RaSi2O5 [C2/c]
functional: HSE06
calculated energy band gap: 6.3 eV